DFT results

At the HSE06 on r²SCAN geometries level, an O atom (neighbours Zn at 1.95 Å (which has 4 O), Zn at 1.97 Å (4 O), In at 2.12 Å (6 O), In at 2.37 Å (6 O); 2.49 Å from the defect) at interstitial H (charge 0; as H on metal; nearest metals Zn at 1.8 Å, In at 2.4 Å, Zn at 2.6 Å, In at 2.7 Å and Zn at 2.8 Å) in low-density a-InGaZnO4 (ρ = 5.24 g/cm³) (remark: a learned potential made the glass; the structure isn't a minimum in HSE06; this form is never the stable one in HSE06) shows a net s spin on the atom (in its PAW sphere) of 0.004 electrons and a net p spin on the atom (in its PAW sphere) of 0.086 electrons.